Simulation summary

HSE06 on r2SCAN geometries predicts that a Ga atom (bonded to 4 O; 3.48 Å from the defect) at an O vacancy (charge 0; the missing O was bonded to 3 In and 1 Ga; nearest metals In at 1.7 Å, In at 2.2 Å, Ga at 2.2 Å, In at 2.3 Å and Ga at 3.5 Å) in amorphous InGaZnO4 (a-InGaZnO4) (remark: such values missed their lab check; a learned potential made the glass; it may ionize in a larger cell) has a quadrupole coupling C_Q of ⁷¹Ga of 24.4 MHz.